Simulation summary

| compound | symmetry | theory | remark | mixing energy relative to Au and W in the Im$\bar{3}$m structure [meV atom⁻¹] |
|---|---|---|---|---|
| WAu$_{3}$ | Fm$\bar{3}$m, No. 225 | r²SCAN | doubtful: the cell and its end members may not have kept one structure | 579.7 |